Simulation summary

compound, space group, case, functional, remark, result
V_N near the Si3N4/GaN interface on the polar faces of GaN, -, "0.8 Å into the GaN from interface 2 (N-face (000-1) GaN against Si3N4), site bonded to 3 Ga + 1 Si", HISS, one site in one model; a metastable level in HSE06; the same calculation in HSE06 missed its lab check, transition level above valence band of GaN (+1/0) 3.12 eV
bare Rh(111), -, "C atom (in C2H5N; bonded to 2 H and N, and to Rh of the surface) of the adsorbed product of the step NMe2* → MeN=CH2* + H* (earlier: NMe2 is adsorbed alone), coverage 1.01 per nm²", r2SCAN on r2SCAN+rVV10 geometries, the product may have lower forms, "Bader charge of C (ground state) 0.26 e; Bader charge of C (with the core hole, counting its charge) -0.70 e; adsorbate's gain of Bader electrons with the core hole (which overstates the charge transfer) 0.83"
ordered Mg0.5Zn0.5O, Pmc21, "Er incorporated on the Mg sublattice, ordered phase of the alloy", DD-RSH-CAM + a hydrogenic model with r2SCAN's band mass, the host's gap may be too wide; this method missed its lab check; 4f levels left out, transition level above valence band (+1/0) 5.65 eV; transition level below conduction band (+1/0) 0.08 eV
"S/W2N(001) (single adatom, clean surface, tetragonal β-Mo2N structure type)", -, -, rev-vdW-DF2, "the surface is metastable, as it has a lower form", distance to the nearest W atom (at the easiest hop's saddle) 2.19 Å; height above the clean surface's outermost atom (at the easiest hop's saddle) 2.13 Å; Bader charge (at the easiest hop's saddle) -0.66 e; magnitude of its Hirshfeld spin moment (at the easiest hop's saddle) 0.00 μB
aqueous [Hf(C9H6NO)(OH)3(H2O)], -, "distorted octahedral, singlet, ligand bound by 1 phenolic O and 1 ring N; ligand, in any protonation state: 8-hydroxyquinolinate", B3LYP-D4/C-PCM with no outer waters, -, highest harmonic wavenumber 3858 cm-1
low-cristobalite SiO2(101) (single-silanol coverage: 4.9 nm⁻²), -, "band of the skeletal bend at C bonded to Mo and O (mixed with the skeletal bend at Mo bonded to five C and O; torsion of OH bonded to Si; the 4th highest in wavenumber of 4 such; one mode per cell) at the reacting site after the step Mo(CO)6 → Mo(CO)5* + CO, 1.6 nm² surface cell", rev-vdW-DF2, "not checked against measurements; the product may have lower forms; less sure, as it couples to atoms that were held", "infrared intensity (per cell, field normal to the surface) 19 km/mol"
hafnium silicate (HfSiO4), I41/amd, "B-vacancy pair (B_Si–V_O), charge 0, spin 1/2, about Cs symmetry, nucleus: Si with 4 O at 1.62 to 1.63 Å, 3.6 Å from the atom with the most spin", DD-PBE0 on HSE06 geometries, the isotropic part lacks core polarization, isotropic ²⁹Si hyperfine coupling a -11.9 MHz; axial ²⁹Si hyperfine coupling b (A∥ = a + 2b) -0.69 MHz
β-silicon nitride, -, "P-vacancy pair (P_Si–V_N), N site type: 3 × Si at mean 1.74 Å, spin polarization 1 μB at q = -1 and 0 μB at q = -2", HSE06, one charge is never the lowest (negative U); such values missed their lab check, "relaxation energy (charge -1, from the geometry of charge -2) 1.43 eV; Huang Rhys factor (charge -1, from the geometry of charge -2) 24; effective phonon energy (charge -1, along the -1/-2 configuration coordinate) 54 meV; relaxation energy (charge -2, from the geometry of charge -1) 1.29 eV; Huang Rhys factor (charge -2, from the geometry of charge -1) 26; effective phonon energy (charge -2, along the -1/-2 configuration coordinate) 44 meV"